DFT results

Compound	System	Theory	Remark	Result
CH3CH(CH3)OH* → CH3CH(CH2)OH* + H* on Rh(111) precovered with 6.0 Cl/nm²	1.01 nm² surface supercell	rev-vdW-DF2	this method missed its lab check on clean surfaces' barriers	transition-state energy relative to the adsorbed reactant 0.84 eV; transition-state energy relative to that on the clean surface, both referenced to the gas phase 0.13 eV
gaseous Pt(CO)3(py)	name: tricarbonyl(pyridine)platinum	ωB97M-V without VV10//ωB97X-D3(BJ)	-	dipole moment 5.84 D
amorphous mixed oxide of indium, gallium and zinc in the atomic proportions 5:1:3	10 non-hydroxyl O atoms (those within 4 Å of the defect) at interstitial H (charge -1; as a hydroxyl; nearest metals Zn at 2.6 Å, In at 2.6 Å, Ga at 2.6 Å, Zn at 2.6 Å and Ga at 2.7 Å)	DFT (r2SCAN)	not checked against measurements; a learned potential made the glass; it may ionize in a larger cell; metals trap two of the electrons, and in HSE06 such forms are almost never as stable as charge +1; includes a lasting rearrangement of the glass; without the cell's charged background, about 0.2 eV higher per unit of positive charge	average initial-state O 1s core-level binding energy shift relative to the same atoms in the defect-free structure -0.14 eV
MoCp(CO)2(NO) adsorbed on Mo(110) precovered with 6.8 O per nm²	1.75 nm² surface supercell	optB88-vdW//rev-vdW-DF2	the same calculation in rev-vdW-DF2 missed its lab check on clean surfaces; an adsorbed state may be short-lived; it may split as it lands	change in E_ads with respect to the pristine surface (positive = less strongly bound) 0.76 eV
F/W(110) at a coverage of 4.7 atoms/nm²	recoil ejection of W from the surface, single MD trajectory, 11.67 eV outward normal recoil of W (10 W-W, 1 W-F surface bonds, depth 1.59 Å below the top atom), cell area 0.85 nm², 0 K	r2SCAN molecular dynamics	-	net upward shift of the tungsten atom 157.01 fs into the trajectory 3.51 Å; net upward shift of the tungsten atom 199.51 fs into the trajectory 4.02 Å; net upward shift of the tungsten atom 245.27 fs into the trajectory 4.50 Å
reaction Mo((CH3)3CN)2(N(CH3)2)2* → Mo((CH3)3CN)(N(CH3)2)2* + (CH3)3CN* on Si-terminated tetragonal MoSi2(112) precovered with 19.4 Mo per nm²	1.65 nm² surface supercell	RPBE//rev-vdW-DF2	only an estimate, as no saddle converged	transition-state energy relative to the gas-phase reactant -1.57 eV
arsenic vacancy near the interface of (110)-oriented GaAs with HfO2	depth 7.1 Å into GaAs from interface 1 (top GaAs(110)/HfO2 interface), bonded to 4 Ga	DFT (r2SCAN)	one site in one model; the same calculation in HSE06 missed its lab check	E(+1/-1) − E_V, with E_V of GaAs 0.42 eV
diamond (carbon)	substitutional Y, charge +2, spin 3/2, about C3v symmetry, nucleus: Y with 12 C at 2.00 to 2.61 Å, part of the defect, 2.0 Å from the atom with the most spin	hybrid DFT (HSE06)	the ground state is unsure	spin-up minus spin-down electron count in the atom's Voronoi cell 0.298 electrons; atomic s spin population ρ_s (PAW sphere) 0.107 electrons; p contribution to the site's PAW-sphere spin magnetisation 0.173 electrons; d-orbital spin population in the atom's PAW sphere 0.430 electrons; f-projected spin magnetization within the atom's PAW sphere 0.082 electrons
quartz-type germanium dioxide	Mg on the Ge site, lowest-energy structure taken separately for each charge	hybrid DFT (HSE06)	the supercell may bias an open shell's anisotropy; not checked against measurements	dΔE_f/dε for (001) in-plane biaxial strain (positive in tension), q = -1, ε_F = 0 at the VBM -61 meV/%; strain derivative of the defect formation energy for uniaxial stress along [100] (tensile strain positive), charge state -1, E_F at the VBM, minimum over defect orientations -37 meV/%; formation energy change per unit tensile strain under [100] uniaxial stress, highest value over orientations, q = -1, E_F at the valence band maximum 3 meV/%
germanium interstitial in amorphous Ta50N32O18	largest interstitial voids as initial sites, relaxed, arithmetic mean over sites	RPBE on r2SCAN geometries	the same calculation in r2SCAN missed its lab check; a learned potential made the glass; single hops understate the barrier to diffusion	lowest barrier for a single hop 1.77 eV; insertion energy at the transition state of the easiest hop, with respect to bulk Ge 2.85 eV
NH2-containing Si_3≡Si dangling-bond site near the Al2O3/Si(001) interface	at a depth of 0.9 Å in Si, measured from interface 1 between its upper (001) face and Al2O3	hybrid DFT (HSE06)	one site in one model; the site was built around H, so may be tight; a lower structure may be missing; the passivant also bonds to other atoms; its depth differs with its charge; not checked against measurements	NH2-radical binding energy (bound if >0), q = 0 before and after binding 3.69 eV; NH2 binding energy (positive = bound), free-radical reference, Fermi level at the top of the Si valence band 3.64 eV; NH2 binding energy vs. the free radical, positive when bound, E_F at Si mid-gap 3.69 eV; E_b relative to an isolated NH2 radical (positive if bound), E_F at the conduction-band minimum of Si 3.16 eV
a-InZnO (In:Zn = 5:1)	O atom (bonded to 2 In and 2 Zn; 3.53 Å from the defect) at an O vacancy holding one H (charge +1; as H on metal; the missing O was bonded to 4 In; nearest metals In at 2.0 Å, In at 2.3 Å, In at 2.5 Å, In at 2.9 Å and Zn at 3.4 Å)	DFT (r2SCAN)	such values missed their lab check; a learned potential made the glass	C_Q(¹⁷O) 2.90 MHz; electric field gradient asymmetry parameter 0.72